First-principles data

HSE06 hybrid DFT run on Al₆Ga₄TaZr (I4̄2m) finished: electronic density of states near the Fermi level (within about 0.4 eV) = 0.315 states/eV per atom, maximum phonon frequency at Γ (simulation cell) = 344.2 cm-1
EAM (force field) run on NiCuPt₂Zr₈ (I4/mmm) finished: average volume per atom = 19.6 Å3/atom
r2SCAN meta-GGA run on Al₂Ca₆N (C2/m) finished: electronic density of states near the Fermi level (within about 0.2 eV) = 0.938 states/eV per atom
r2SCAN+D3(BJ) run on ordered GeS₀.₅Se₁.₅ (Cm) finished: average volume per atom = 28.5 Å3/atom
HSE06 hybrid DFT run on Rh₂CoTi₃ (P4/mmm) finished: electronic density of states near the Fermi level (within about 0.4 eV) = 0.438 states/eV per atom, largest atomic spin magnetic moment = 1.790 μ_B
DFT (PBEsol) run on RuScBa₂O₆ (R3̄m), on the lattice of Ba2LaRuO6 finished: mean nearest-neighbour distance = 2.232 Å, average Sc-site bond length (6 nearest neighbors) = 2.220 Å
DFT-LDA run on Au2Al2SeS3 (Cm) (remark: doubtful) finished: orientationally averaged effective hole mass (harmonic average) = 0.610 m_e
TM run on Sn₄RhRu (I422) finished: computed band gap = 0.00 eV
DFT (PBEsol) run on Al₂Lu₅YO₂ (I4/mmm) finished: polycrystalline longitudinal sound velocity = 4.327 km/s, transverse sound velocity vt of the polycrystalline aggregate = 2.478 km/s, Debye temperature (elastic) = 306.9 K
HSE06 hybrid DFT run on Sr₂Se₃ (I4₁md), at 4 GPa finished: computed direct band gap = 1.136 eV
DFT (PBEsol) run on B3GaN4 (P3m1) finished: lowest optical phonon frequency at Γ (imaginary shown as negative) = 171.7 cm-1
HSE06 hybrid DFT run on TaCs₂FrO₄ (I4̄2m) finished: computed band gap = 4.54 eV